Computed values

Q: What does r2SCAN+D3(BJ)+SOC give for AuSiY [P31m]?
A: The electronic density of states near the Fermi level (within about 0.4 eV) is 0.188 states/eV per atom.

Task: estimate the HSE06 result for Hg substituting for In (4-fold site) in MgLa2Zn4In3 [C222] (1 in 9).
Answer: electronic density of states near the Fermi level (within about 0.4 eV) 0.343 states/eV per atom

Q: What does PBEsol give for Au substituting for Al in beta1-Cu3Al [Fm-3m] (1 in 8)?
A: The electronic density of states near the Fermi level (within about 0.4 eV) is 0.270 states/eV per atom.

Q: What does LDA give for Cu3AsSe4 [I-42m]?
A: The electronic density of states near the Fermi level (within about 0.4 eV) is 0.395 states/eV per atom.

Task: estimate the r2SCAN-L result for TaRu3 [R-3m].
Answer: electronic density of states near the Fermi level (within about 0.4 eV) 1.103 states/eV per atom

Task: estimate the r2SCAN result for the Ni_Au defect in AuGa [Pnma] (1 in 16).
Answer: electronic density of states near the Fermi level (within about 0.4 eV) 0.252 states/eV per atom

Task: estimate the r2SCAN+SOC result for the neutral v_Ge defect (site 3 of 4) in Ge6Hf5Ti5 [Amm2] (32-atom cell).
Answer: electronic density of states near the Fermi level (within about 0.4 eV) 0.673 states/eV per atom

Task: estimate the r2SCAN+rVV10 result for Nb2MoReSe8 [Pmm2].
Answer: electronic density of states near the Fermi level (within about 0.4 eV) 0.464 states/eV per atom

Task: estimate the r2SCAN result for Ti substituting for Hf (14-fold site) in Hf3P [I-4] (4.17% Ti).
Answer: electronic density of states near the Fermi level (within about 0.4 eV) 0.622 states/eV per atom

Task: estimate the WC result for the S_Te defect (6-fold site) in Nb3Te4 [P63/m] (1 in 16).
Answer: electronic density of states near the Fermi level (within about 0.4 eV) 0.448 states/eV per atom

Q: What does r2SCAN give for the neutral B_i defect in BCo6Si2 [P-62m] (27-atom cell)?
A: The electronic density of states near the Fermi level (within about 0.4 eV) is 0.696 states/eV per atom, the spin polarization ratio near the Fermi energy is -61.36 %, the M_tot per cell is 18.14 μ_B and the maximum site-projected spin moment is 1.260 μ_B.

Q: What does r2SCAN give for Cu4LiZn4 [I4/mmm]?
A: The electronic density of states near the Fermi level (within about 0.4 eV) is 0.257 states/eV per atom.

Q: What does PBEsol give for Co2GaGe [Fm-3m]?
A: The electronic density of states near the Fermi level (within about 0.4 eV) is 0.549 states/eV per atom, the spin polarization ratio near the Fermi energy is 7.57 % and the maximum site-projected spin moment is 0.608 μ_B.

Task: estimate the LDA result for ZrPtSi2 [Cmcm].
Answer: electronic density of states near the Fermi level (within about 0.4 eV) 0.257 states/eV per atom

Task: estimate the r2SCAN+SOC result for the Sn_In defect in GeIn4La3 [I4/mcm] (1 in 16) (remark: doubtful: the cells may differ in a second way, such as a distortion that only some of them made, so their differences needn't come from the stated change).
Answer: electronic density of states near the Fermi level (within about 0.4 eV) 0.594 states/eV per atom

Task: estimate the rev-vdW-DF2 result for the Pt_Pd defect (site 4 of 4) in Pd9Y2Zr [P4/mmm] (1 in 18).
Answer: electronic density of states near the Fermi level (within about 0.4 eV) 0.480 states/eV per atom